Formula & Case & Functional & Remark & Result \\
\hline
aqueous scission of the silicon–oxygen bond in Si(OSiH3)2(OH)-OH (a molecular model for SiO2) by HF in the presence of H3O⁺ & 3 further explicit waters, etchant at 1 mol/L, its parts already together, an alternative to the lowest path found, associative path & r²SCAN-D4/SMD//B3LYP-D4 & this method missed its lab check & Δ‡G at 25 °C (greatest increase from the reactants or any preceding local minimum) 65.5 kJ/mol \\
bilayer MoS2 (0° twist, sliding from AbA BcB to AbA CaC) & at +4% biaxial strain, sites lettered from the bottom, anions in capitals & optB86b-vdW & not checked against measurements; sensitive to the choice of valence shells & interlayer binding energy Eb 24.60 meV/Å^2; interlayer slip barrier 18.04 meV per unit cell; E_barrier/A for interlayer sliding 1.927 meV/Å^2; maximum shear stress along the interlayer sliding path 514 MPa \\
amorphous oxide with a metal composition of In:Ga:Zn = 1:3:2 & O atom (bonded to 2 Ga and 2 Zn; to 2 Ga and 1 Zn without the defect; 3.09 Å from the defect) at an O vacancy holding one H (charge -1; as H on metal; the missing O was bonded to 1 In and 2 Ga; nearest metals Ga at 1.5 Å, Ga at 1.7 Å, In at 2.7 Å, Zn at 3.1 Å and In at 3.5 Å) & HSE06 on r²SCAN geometries & such values missed their lab check; a learned potential made the glass; metals trap two of the electrons, and in HSE06 such forms are almost never as stable as charge +1 & nuclear quadrupole coupling constant C_Q of ¹⁷O 3.29 MHz \\
monoclinic hafnium(IV) oxide & iridium interstitial defect, net spin 1 μB at charge 0 and 0 μB at charge -1, in a metastable form at charge -1 & HISS & one charge is never the lowest (negative U); the host also self-traps holes; such barriers missed their lab check, and real ones can be far lower & activation barrier for capture of a hole at charge -1, Marcus model 1.95 eV \\
non-polar orthorhombic (Pbcn) HfO2 with Sr on 3.12% of the cation sites and compensating vacancies on 1.56% of the O sites & stress-free, one quasi-random Hf31SrO63 cell & r²SCAN+rVV10 & - & effective coordination number of Sr 5.7; average first-shell bond length of Sr 2.438 Å; effective coordination number of Hf 5.7; average first-shell bond length of Hf 2.078 Å; effective coordination number of O 2.9; average first-shell bond length of O 2.080 Å \\
AlN(0001) surface terminated by NH2 on three quarters of the top Al and by NH3 on the remaining quarter & reaction N-H* + Mo(MeCp)(CO)2(NO) → N-Mo(CO)2(NO)* + MeCpH (Mo(MeCp)(CO)2(NO) = dicarbonyl(methylcyclopentadienyl)(nitrosyl)molybdenum), 1.00 nm² cell, gas at 10 Pa & transition-state theory on optB88-vdW//r²SCAN+rVV10 & r2SCAN+rVV10 missed its lab check on sticking probabilities; a higher saddle may lie on the way; the polar slab has an unscreened field; with estimated vibrations & lg(k/s⁻¹) for the reaction starting from the adsorbed state, 250 °C -14.5 \\
TiN(111)/Hf0.5Zr0.5O2/TiN(111) heterostructure with an orthorhombic Hf0.5Zr0.5O2 layer & mean line of the regular Ti atoms inside the electrode in a stack & LAK ΔSCF on r²SCAN geometries & one small model of the interface & XPS binding energy of Ti 2p3/2 with respect to the Fermi level, calibrated to a single experimental line 454.98 eV \\
am-InGaZnO4 & O atom (bonded to 1 In, 1 Ga and 1 Zn; 2.65 Å from the defect) at interstitial H (charge -1; as H on metal; nearest metals Ga at 1.8 Å, In at 2.0 Å, Zn at 2.3 Å, Ga at 2.9 Å and In at 3.2 Å) & r²SCAN & such values missed their lab check; a learned potential made the glass; usually not the lowest form at this charge; includes a lasting rearrangement of the glass & nuclear quadrupole coupling constant C_Q of ¹⁷O 5.49 MHz; electric-field-gradient (EFG) asymmetry η 0.21 \\